Formula & System & Theory & Remark & Initial-state Ga 1s core-level binding energy shift relative to the Ga average in the defect-free film [eV] & Ga 1s binding energy shift without final-state effects, relative to the same atom in the absence of the defect [eV] \\
\hline
low-density amorphous InGaZnO$_{4}$ (5.53 g/cm³) & Ga atom (bonded to 4 O; 3.09 Å from the defect) at interstitial H (charge -1; as a hydroxyl; nearest metals Ga at 2.3 Å, Ga at 2.4 Å, Ga at 3.0 Å, Ga at 3.0 Å and Ga at 3.1 Å) & r2SCAN & not checked against measurements; a learned potential made the glass; metals trap two of the electrons, and in HSE06 such forms are almost never as stable as charge +1; includes a lasting rearrangement of the glass; without the cell's charged background, about 0.2 eV higher per unit of positive charge; with the core hole its sign may differ & 0.46 & 0.15 \\